Computed values

When WRuCo₆ (space group P6̄m2, #187) is calculated with MACE-MPA-0 (machine-learned potential), the elastic constant C44 is 108.3 GPa.

When Sn₂GeSiO₈ (space group C2, #5) is calculated with HSE06@PBE, the calculated band gap is 4.37 eV.

We ran TPSS on SnPbSSe (space group Pm) (-0.75% uniaxial strain along [010]) (remark: doubtful: the k-points may have missed a band edge, or a crossing of bands) and found that its hole mass (harmonic mean over directions) is 0.375 m_e.

We ran PBEsol on SnCdS₂ (space group P4/mmm, #123) and found that its density of states within about 0.2 eV of the Fermi level is 0.186 states/eV per atom.

When Mg₂CdPAs (space group P3m1, #156) ((0001) biaxial strain, ε = -1.2%) is calculated with PBE (remark: without LO-TO splitting), the highest zone-center phonon frequency is 302 cm-1.

We ran PBE on ZrNbRu2Si2 (space group Pm) (-1% uniaxial strain along [100]) and found that its density of states within about 0.4 eV of the Fermi level is 0.622 states/eV per atom, its energy relative to the unstrained cell is 1.030 meV/atom and its uniaxial stress, positive in tension is -2.131 GPa.

We ran vdW-DF on Cs2AgYBr6 (space group P4/mmm) (P4/mmm order with 67% unlike pairs) (remark: doubtful: it includes the strain energy of another functional's geometry) and found that its energy relative to the Fm-3m order is 21.36 meV/atom.

When MoSiC2 (space group R3m) is calculated with PET-MAD-S 1.6 (machine-learned potential), the formation energy is 0.19 eV/atom.

Measurements on MgO (Fm-3m) find an electronic permittivity of 2.95 (square of refractive index) and a refractive index of 1.7366 (at 589 nm, isotropic). We ran LDA on MgO (space group Fm3̄m, #225) and found that its mean electronic relative permittivity is 3.169, its long-wavelength refractive index (mean over directions) is 1.780 and its birefringence (extraordinary less ordinary index) is 0.000.

When Hg₃S₂Te (space group C2, #5) ((100) biaxial strain, ε = +3.6%) is calculated with GW (G0W0 from PBE), the calculated smallest direct gap is 1.260 eV.

When Al4PAs2Sb (space group R3m) is calculated with HSE06+D3(BJ), the calculated smallest direct gap is 1.400 eV.

When Co₃NiSi₄ (space group R3, #146) ((112̄0) biaxial strain, ε = +1%) is calculated with PBEsol, the lattice constant c is 7.726 Å, the density is 6.688 g/cm³, the mean distance to the nearest neighbour is 2.309 Å, the shortest distance from Co to its first shell of neighbours is 2.294 Å, the longest distance from Co to its first shell of neighbours is 2.758 Å and the strain normal to the (11-20) plane is -0.750 %.